Simulation summary

| Crystal | Symmetry | Method | Result |
|---|---|---|---|
| K2VBr2Cl4 | I4/m | r²SCAN+U+rVV10 | electron mass (in the ab plane) 2.0 m_e; electron mass (along c) 10 m_e |
| LiCuMg2O4 | C2/c | r²SCAN | electron mass (at 15° from a) 0.48 m_e; electron mass (along b) 0.82 m_e; electron mass (at 15° from the normal to the ab plane) 4.3 m_e |
| C15H10CsNO5 | P2_1 | r²SCAN+rVV10 | electron mass (along a) 3.2 m_e; electron mass (along b) 5.0 m_e |
| NiCo2O6 | C2/m | r²SCAN+U+rVV10 | electron mass (along b) 3.2 m_e; electron mass (at 24° from the normal to the ab plane) 6.8 m_e; electron mass (along [10−1]) 14 m_e |
| In2VCl2F2 | C2/m | r²SCAN+U+rVV10 | electron mass (along b) 0.26 m_e; electron mass (at 4° from [10−1]) 1.8 m_e; electron mass (at 24° from [101]) 6.1 m_e |
| AgInZrS4 | Imma | r²SCAN | electron mass (along b) 0.34 m_e; electron mass (along c) 0.51 m_e; electron mass (along a) 0.58 m_e |
| CsAgIn2Br8 | P-3 | r²SCAN+rVV10 | electron mass (in the ab plane) 0.37 m_e; electron mass (along c) 0.41 m_e |
| Ag3SbBr2F6 | C2/m | r²SCAN | electron mass (at 20° from [101]) 0.39 m_e; electron mass (along b) 0.44 m_e; electron mass (at 32° from [10−1]) 0.56 m_e |
| Sr3MnSn2O9 | P-3m1 | r²SCAN+U | electron mass (in the ab plane) 0.60 m_e; electron mass (along c) 0.66 m_e |
| In2PaTaO8 | Cmmm | r²SCAN | electron mass (along b) 5.9 m_e; electron mass (along a) 17 m_e |
| BiGaS3 | Ama2 | r²SCAN+rVV10 | electron mass (along a) 0.27 m_e; electron mass (along b) 0.28 m_e; electron mass (along c) 0.88 m_e |
| SrPdPuO6 | P-31c | r²SCAN | electron mass (in the ab plane) 23 m_e |
| Ca2(OH)2IBr | Cm | r²SCAN | electron mass (at 12° from the normal to the bc plane) 0.36 m_e; electron mass (along b) 0.37 m_e; electron mass (at 12° from c) 0.38 m_e |
| RbGaSi3O8 | P-1 | r²SCAN | electron mass (at 17° from b) 0.51 m_e; electron mass (across that direction) 0.49 m_e |
| Mg5CdO6 | C2/m | r²SCAN | electron mass (at 23° from the normal to the bc plane) 0.35 m_e; electron mass (along b) 0.35 m_e; electron mass (at 23° from c) 0.35 m_e |
| Ac2MoSbO8 | P-1 | r²SCAN+U | electron mass (at 4° from b) 2.7 m_e; electron mass (at 3° from [10−1]) 15 m_e |